Calculated properties

## MoGeSi (I4mm), (110) slab, 7.0 Å film
DFT-PBE results
surface energy per unit area: 1.87 J m-2

## CoWP (Pnma), (100) slab, 8.7 Å film
DFT-PBE results
surface energy per unit area: 2.84 J m-2

## BeGePAs (R3m), (11-20) surface, 9.4 Å film
BLYP results
remark: doubtful: it includes the strain energy of another functional's geometry
surface energy per unit area: 0.56 J m-2

## RuIr (P4/mmm), (110) slab, 9.5 Å film
PET-OMat-S (machine-learned potential) results
surface energy per unit area: 3.13 J m-2